First-principles data

| Formula | Space group | System | Theory | Remark | Result |
|---|---|---|---|---|---|
| the gas-phase dissociation NbF5(OMe2)⁺ (in loosely held pieces) → NbF5 + Me2O⁺ | - | - | ωB97M-V//ωB97X-D3(BJ) | not checked against measurements | energy of dissociation at 0 K 0.34 eV |
| IrSi | Pnma | Zr on Ir's site | RPBE on r2SCAN geometries | not checked against measurements; may not be converged with the cell's size | Zr impurity formation energy, referenced to bulk Zr and bulk Ir 0.41 eV |